DFT results

compound; symmetry; system; method; remark; result
o-hafnium oxide; Pca21, #29; Ta–Zr complex (Ta(Hf)–Zr(Hf)), charge 0, spin 1/2, about C1 symmetry, nucleus: Hf with 7 O at 2.04 to 2.25 Å, 3.52 Å from the atom with the most spin; PBEsol on HSE06 geometries; "hardly checked against measurements for such a metal; the electron may be partly the host's own; the isotropic part lacks core polarization"; "Hf-177 isotropic HFCC 10.5 MHz; ¹⁷⁷Hf anisotropic hyperfine parameter b (A∥ = a + 2b) -0.30 MHz"
AlAs (F-43m) with S on 1.56% of the As sites (3.4×10²⁰ cm⁻³); -; periodic array of neutral dopants, at the undoped r2SCAN lattice, no spin-orbit coupling; TASK on r2SCAN geometries; not checked against measurements; Fermi level position above the CBM 0.228 eV
the reaction Si2H6* + F* → SiH3SiH2* + HF* on Si-terminated TaSi2(10-12) precovered with 15.7 F per nm²; -; 1.53 nm² cell; RPBE//rev-vdW-DF2; "the layer has a lower arrangement that the search missed; the surface itself rearranges; the layer rearranges into a lower form than its reference; the search may have missed a lower arrangement of the layer; may include a further rebuilding of the surface; it binds differently on the clean surface"; transition-state energy relative to that on the clean surface, both referenced to the gas phase 1.19 eV
silicon dangling bond with three oxygen back bonds near the interface between SiO2 and Si(001) (model 2); -; 2.6 Å into the amorphous SiO2 from interface 1, total charge 0, reaction: Si• + NH3 → Si-NH2 + H; LC-ωPBE; "one path at one site in one model; the bonds that change differ from those named; the released atom ends up bonded, not free; only one step of a longer route, starting from an intermediate; not checked against measurements"; reverse activation energy 1.30 eV
near-interface Ge dangling bond (back bonds: 2 Ge, 1 O) in Al2O3 on Ge(001); -; 0.3 Å into the Ge from interface 2, the lower (001) face of Ge against Al2O3, total charge 0, reaction: Ge-H + H′2 → Ge-H′ + HH′; r2SCAN+rVV10; "one path at one site in one model; not checked against measurements"; reaction energy (negative = exothermic) 0.00 eV
a-InGaO (In:Ga = 2:1); -; 24 Ga atoms, undefected host, quenched structure no. 4; DFT-r2SCAN; "not checked against measurements; a learned potential made the glass"; "width (standard deviation) of the distribution of initial-state 1s shifts over gallium atoms 0.21 eV; lowest initial-state Ga 1s BE shift relative to the site average -0.42 eV; highest Ga 1s binding energy shift from the atoms' average in the initial-state approximation 0.48 eV"
LaF3(0001) surface; -; ligand transfer F* + NbCl5 → Cl* + NbFCl4, which hands Cl to a top La atom (originally bonded to 9 F), 1.33 nm² slab cell; HSE06-D3(BJ)//r2SCAN+rVV10; "r2SCAN+rVV10 missed its lab check on barriers; a higher saddle may lie on the way; a lower path may exist; a more strongly bound state lies off this path"; Ea,overall (largest rise from any state to a later one, incl. desorption) 1.46 eV
slab model of the orthorhombic Pca21 ZrO2 (010) surface (free-standing, 2 cation layers); -; polar axis along c, 2 H2O adsorbed on each surface per 27 Å² cell; r2SCAN+rVV10; this method missed its lab check; surface energy σ (mean of both faces, relative to the crystal and free H2O at 0 K) -0.12 J m-2
a-InZnO (In:Zn = 1:1); -; "O atom (bonded to 1 In and 3 Zn; 2.96 Å from the defect) at an O vacancy (charge +2; the missing O was bonded to 4 In; nearest metals In at 2.3 Å, In at 2.5 Å, In at 2.7 Å, In at 2.8 Å and Zn at 3.1 Å)"; LAK on r2SCAN geometries; "such values missed their lab check; a learned potential made the glass; includes a lasting rearrangement of the glass"; ¹⁷O quadrupolar coupling constant C_Q 2.31 MHz
GaSb (gallium antimonide); F-43m, #216; Ga PKA, single 8.29 eV recoil event in a 144-atom cell at 0 K, 4-fold Sb coordination, launched ~3° from [110] and 38° from the vector to a bonded neighbour, initial line of flight passing 0.2 Å from the Ga atom 4.3 Å ahead; HSE06 on r2SCAN geometries; not checked against measurements; stored energy of the relaxed damage 4.65 eV
reaction Ni(NO)* → Ni* + NO* on Ni/Si-terminated NiSi(010) (axes b < a < c); -; -; optB88-vdW//rev-vdW-DF2; this method puts whole depositions too far uphill; reaction energy with each species adsorbed separately -0.53 eV
Al (aluminum); Fm-3m, #225; migration of the He interstitial; r2SCAN + harmonic transition-state theory; "not checked against measurements; rough, as the barrier is comparable to kT; most of the impurity would be trapped at vacancies, so a measured diffusivity would be lower"; "log10 of the diffusion coefficient in m²/s at 100 °C -7.7; log10 of the diffusion coefficient in m²/s at 400 °C -7.2; log10 of the diffusion coefficient in m²/s at 800 °C -6.9; Arrhenius activation energy Ea of diffusion at 400 °C 0.09 eV; log₁₀[D₀/(m² s⁻¹)] at 400 °C -6.5"
AlH(CH3)2Cl* dissociation into AlH(CH3)Cl* and CH3* on the Al/Ru-terminated RuAl(110) surface; -; -; rev-vdW-DF2; "this method missed its lab check; only an estimate, as no saddle converged; further bonds break past the saddle"; energy barrier for the surface reaction from the adsorbed initial state 0.05 eV
GaN(10-10), with one OH on each top Ga and one H on each top N; -; "etch step *Ga + *NH2 + HBr(g) → *Ga-Br + NH3(g) (HBr turning NH2 into NH3; once the site has reacted with 1 HBr), 0.99 nm² cell"; r2SCAN+rVV10; other bonds change too; length of the new gallium–bromine bond in the reaction product 2.47 Å
clean Rh(111) surface; -; band of the Rh-C stretch of CH3 bonded to Al and Rh (one mode per cell) at the reacting site after the step AlMe3 → AlMe2* + Me*, 1.0 nm² per periodic cell; DFT-PBEsol; "not checked against measurements; the product may have lower forms"; infrared intensity per cell for polarization perpendicular to the surface 1.2 km/mol
H-saturated Si(100)-2×1 (two H per dimer, one on each Si); -; "band of the symmetric N-C stretch of CH2 bonded to C and N (mixed with the antisymmetric Hf-N stretch of N bonded to two C and Hf; skeletal bend at N bonded to two C and Hf; the lower in wavenumber of 2 such; one mode per cell) at the reacting site after the step Si-H* + Hf(NEt2)4 → Si-Hf(NEt2)3* + HNEt2, 1.2 nm² per periodic cell"; rev-vdW-DF2; the product may have lower forms; average bond length for the stretching mode 1.458 Å
HfZrO4 (HZO); Pc, #7; Y–vacancy complex (Y(Zr)–Vac(O)), alloy with ordered site occupancies, energetically preferred defect structure taken separately for each charge; DFT-HSE06; not checked against measurements; relaxation volume ΔV_rel of the 0 charge state 3.8 Å³
gaseous Y(OAc)3; -; name: tris(acetato)yttrium; ωB97M-V//ωB97X-D3(BJ); -; "O 2p character of the orbital vacated on vertical ionization 96 %; root-mean-square (RMS) radius of the orbital from which the electron is removed in vertical ionization 2.6 Å"
bare (10-10)-oriented AlN surface; -; ordered monolayer of the carboxylic acid C5H10O2 (R-COOH → RCOO* + H*, R = butyl, H* on a surface anion), molecular coverage 4.32 nm⁻², 2 per periodic cell; BEEF-vdW on rev-vdW-DF2 geometries; not checked against measurements; per-molecule reaction energy ΔEr (from the uncoated surface and gaseous reactant, ΔEr < 0 favorable) -4.07 eV
gas-phase oxidative addition Ru(acac)2(CO) + CH3OH → RuH(CH3O)(acac)2(CO); -; acac: acetylacetonate; ωB97M-V//ωB97X-D3(BJ); "this method missed its lab check on transition metals' reaction enthalpies; a species has a lower, rearranged form"; "ΔrH(298 K) 103.0 kJ mol⁻¹; Gibbs free energy of reaction at 100 °C and 1 bar 168.7 kJ mol⁻¹; Gibbs free energy of reaction at 200 °C and 1 bar 186.6 kJ mol⁻¹; Gibbs free energy of reaction at 300 °C and 1 bar 204.2 kJ mol⁻¹; Gibbs free energy of reaction at 400 °C and 1 bar 221.7 kJ mol⁻¹"
bare β-Ga2O3(010); -; ordered monolayer of the sulfonic acid C10H5F17O3S (R-SO3H → RSO3* + H*, R = 1H,1H,2H,2H-perfluorodecyl, H* on a surface anion), 2.91 molecules per nm², 2 per cell; optB88-vdW on rev-vdW-DF2 geometries; "this kind of calculation missed its lab check; such changes were mostly too negative"; Φ_coated − Φ_uncoated (step in E_vac at zero band bending) 0.69 eV
reaction Al(CH3)2Cl* → Al(CH3)Cl* + CH3* on Al-terminated θ-CuAl2(001) precovered with 2.2 Me-amd per nm²; -; 1.83 nm² cell, Me-amd: N,N'-dimethylacetamidinate; optB88-vdW//rev-vdW-DF2; "the same calculation in rev-vdW-DF2 missed its lab check on clean surfaces' barriers; the layer has a lower arrangement that the search missed; the barrier may be too high, as the path starts above the reactants' lowest state; counts from the reactant's rearranged layer; the top may be too high, as its layer is in a higher form than the reactant's; the clean surface's cell may differ in width"; transition-state energy relative to that on the clean surface, both referenced to the gas phase 0.45 eV
amorphous In-Ga oxide (In:Ga = 3:1); -; "O atom (bonded to 4 In; 3.60 Å from the defect) at an O vacancy holding one H (charge -1; as H on metal; the missing O was bonded to 3 In and 1 Ga; nearest metals Ga at 1.7 Å, In at 1.9 Å, In at 2.4 Å, In at 2.5 Å and In at 3.6 Å)"; DFT-r2SCAN; "not checked against measurements; a learned potential made the glass; it may ionize in a larger cell; metals trap two of the electrons, and in HSE06 such forms are almost never as stable as charge +1; without the cell's charged background, about 0.2 eV higher per unit of positive charge; with the core hole its sign may differ"; "initial-state contribution to the O 1s binding energy shift from the average over O atoms in the defect-free film -0.04 eV; initial-state contribution to the O 1s binding energy shift, referenced to the same atom with no defect present -0.23 eV"
a-GaZnO (Ga:Zn = 2:1); -; "O atom (bonded to 2 Ga and 1 Zn; 2.90 Å from the defect) at an O vacancy holding two H (charge +2; as one H on metal and a hydroxyl; the missing O was bonded to 2 Ga and 1 Zn; nearest metals Ga at 1.7 Å, Zn at 2.0 Å, Ga at 2.5 Å, Zn at 2.9 Å and Ga at 3.1 Å)"; DFT-r2SCAN; "not checked against measurements; a learned potential made the glass; includes a lasting rearrangement of the glass; without the cell's charged background, about 0.2 eV higher per unit of positive charge; with the core hole its sign may differ"; "initial-state contribution to the O 1s binding energy shift from the average over O atoms in the defect-free film -0.02 eV; initial-state contribution to the O 1s binding energy shift, referenced to the same atom with no defect present -0.05 eV"
Mg/Hf co-substituted AlN in the layered hexagonal phase, kept flat, with cation-site fractions of 16.7% and 16.7%, respectively; -; in-plane lattice fixed to that of wurtzite (0001) at -3% biaxial strain, one Al32Mg8Hf8N48 special quasirandom structure; HSE06 on r2SCAN+rVV10 geometries; this method missed its lab check; theoretical bandgap energy (counting any defect levels) 2.26 eV
Co (cobalt); P63/mmc, #194; (10-10)[0001] shear loading, all other σij = 0; DFT-PBEsol; -; "total magnetization per 2-atom cell under 0% shear strain 3.14 μ_B; total magnetization per 2-atom cell under 1.4% shear strain 3.14 μ_B; total magnetization per 2-atom cell under 3.5% shear strain 3.14 μ_B; total magnetization per 2-atom cell under 7% shear strain 3.15 μ_B; total magnetization per 2-atom cell under 8.8% shear strain 3.16 μ_B; total magnetization per 2-atom cell under 9.7% shear strain 3.16 μ_B"
clean Ni(111); -; reaction CoCp(CO)2 → Co(C5H5)(CO)* + CO* (dissociative adsorption), in-plane supercell area 0.83 nm²; RPBE//r2SCAN+rVV10; not checked against measurements; "binding energy before reaction (negative if bound) -0.37 eV; energy of the product relative to the separated reactants -1.05 eV; reaction energy for the lowest-energy site found, from separated reactants to product -1.22 eV"
a-InZnO (In:Zn = 1:5); -; "Zn atom (bonded to 5 O; to 4 O without the defect; 2.71 Å from the defect) at interstitial H (charge -1; as a hydroxyl; nearest metals Zn at 2.4 Å, Zn at 2.5 Å, Zn at 2.7 Å, Zn at 2.8 Å and In at 2.8 Å)"; HSE06 on r2SCAN geometries; "such values missed their lab check; a learned potential made the glass; it may ionize in a larger cell; metals trap two of the electrons, and in HSE06 such forms are almost never as stable as charge +1; includes a lasting rearrangement of the glass"; ⁶⁷Zn C_Q 11.6 MHz
fully strained Si0.5Ge0.5 on Si(001); -; "Si atom (bonded to 3 Si at 2.34 to 2.48 Å; 2.0 Å from the defect's centre; 7.7 Å into the Si0.5Ge0.5 from the other interface) at a Ge vacancy (charge 0; 7.8 Å into the Si0.5Ge0.5 from the interface) in a stack"; r2SCAN ΔSCF on HSE06 geometries; "atoms' shifts narrowly missed their lab check; one small model of the interface; the frozen core made Si's shifts 12% too large in test molecules"; ΔEB(Si 2p) with respect to the mean EB inside the Si0.5Ge0.5 without the defect -0.14 eV
elementary step (CH3)2NNH2* ⟶ CH3N(CH2)NH2* + H* on a Ru(0001) surface precovered with hexafluoroacetylacetonate at 1.3 nm⁻²; -; 1.59 nm² cell, hfac: hexafluoroacetylacetonate; optB88-vdW//rev-vdW-DF2; the same calculation in rev-vdW-DF2 missed its lab check on clean surfaces' barriers; energy barrier for the surface reaction from the adsorbed initial state 0.67 eV
solid Ta2(C3H9NSi)2(NMe2)6 (C3H9NSi has SMILES C[Si](C)(C)[N-2]); -; P-1 molecular crystal with 6 formula units in the primitive unit cell; rev-vdW-DF2; -; "d_avg(Ta–N) 2.041 Å; mean bridged Ta–Ta separation 3.166 Å; nearest H–H distance between neighbouring molecules 2.12 Å; closest intermolecular C···H contact 2.76 Å; nearest C–C distance between neighbouring molecules 3.33 Å"
a-InGaZnO (In:Ga:Zn = 2:3:1); -; "O atom (of a hydroxyl; neighbours In at 2.20 Å (which has 6 O), In at 2.22 Å (6 O); H at 0.974 Å; 0.97 Å from the defect) at interstitial H (charge +1; as a hydroxyl; nearest metals Ga at 2.6 Å, In at 2.7 Å, In at 2.7 Å, Zn at 3.2 Å and Ga at 3.2 Å)"; LAK with a full core hole on r2SCAN geometries; "such values missed their lab check; a learned potential made the glass; includes a lasting rearrangement of the glass"; "oxygen K-edge absorption threshold shift ΔE relative to the same atom in the absence of the defect 1.66 eV; O K-edge XAS centroid shift vs. the same atom in the defect-free structure 0.73 eV"